| Compound | Symmetry | System | Theory | Remark | Magnetic moment [μB per atom] | expt. |
|---|---|---|---|---|---|---|
| Ag2Co2O3 | P2_1/c, #14 | - | r²SCAN | - | 0.00 | - |
| cubic perovskite SrRuO3 | - | - | GGA-PBE | - | 0.33 | SrRuO3 (GdFeO3-type orthorhombic perovskite, Pnma): saturation moment per atom 0.32 μB (approximate) |
| Rb2CrI6O18 | P-1, #2 | - | PBE+U | - | 0.07 | - |
| Ni6InSn | P4/mmm, #123 | - | LDA (VWN) | - | 0.04 | - |
| BaPbFe4O8 | Imm2, #44 | - | r²SCAN | - | 0.00 | - |
| MoAg6 | Fm-3m, #225 | -1.5% axial strain in the [111] direction | GGA-PBE | - | 0.58 | - |
| MnPt2Pd9 | P-3m1, #164 | - | DFT-LDA | doubtful | 0.41 | - |
| Cs2AuCoF6 | Fm-3m, #225 | cell parameters taken from Cs2AgCoF6 | GGA-PBE | - | 0.30 | - |